Computed values

According to LDA, a 2D form of bismuth sulfide (Bi$_2$S$_3$) (+6% uniaxial strain along a shortest lattice vector, other dimensions held) has a conduction-band effective mass of 0.13 m0.